Simulation summary

When Cd2Pt3Si (R-3m, rhombohedral) is calculated with SevenNet-0 (machine-learned potential), the energy of formation is -0.5 eV per atom.
When CoAu3 (P4/mmm, tetragonal) is calculated with DFT (PBEsol) (remark: not the ground state), the energy of formation is 0.1 eV per atom.
We ran PET-OMAD-S (machine-learned potential) on Ti2Ta4N3 (Cm, monoclinic) and found that its energy of formation is -1.3 eV per atom.
We ran r2SCAN+D3(BJ)-ATM on Cd4STe3 (Pmm2, orthorhombic) and found that its energy of formation is -0.6 eV per atom.
When Ir2CuSn (Fm-3m, cubic) is calculated with r2SCAN+D3(BJ), the energy of formation is 0.0 eV per atom.
When HfTiZn (P4/nmm, tetragonal) is calculated with hybrid DFT (HSE06), the energy of formation is -0.2 eV per atom.
We ran BLYP on SnCdHg3S5 (R3m, rhombohedral) and found that its energy of formation is -0.4 eV per atom.
We ran DFT (LDA) on RbKS6 (C2/m) and found that its energy of formation is -0.5 eV per atom.
When ScAlNAs (R3m, rhombohedral) is calculated with DFT (PBEsol), the energy of formation is -0.8 eV per atom.
When Ba10LaEu (I4/mmm, tetragonal) is calculated with MACE-MPA-0 (machine-learned potential), the energy of formation is 0.1 eV per atom.
When TaMo2S5Se (P3m1, trigonal) is calculated with DFT (PBEsol) (remark: doubtful: it includes the strain energy of another functional's geometry), the energy of formation is -1.0 eV per atom.
We ran r2SCAN+rVV10 on HfTiNS (R3m, rhombohedral) and found that its energy of formation is -1.8 eV per atom.
When VMnGa (I4mm, tetragonal) is calculated with DFT (PBEsol), the energy of formation is -0.3 eV per atom.
We ran hybrid DFT (HSE06) on In2Ga3P2Bi3 (R3m) (remark: doubtful: it includes the strain energy of another functional's geometry) and found that its energy of formation is -0.1 eV per atom.
We ran mBEEF on Mg6InAl (P4/mmm, tetragonal) and found that its energy of formation is -0.1 eV per atom.
We ran SCAN on SnSbTe3 (P21/m, monoclinic) (remark: doubtful: it includes the strain energy of another functional's geometry) and found that its energy of formation is -0.1 eV per atom.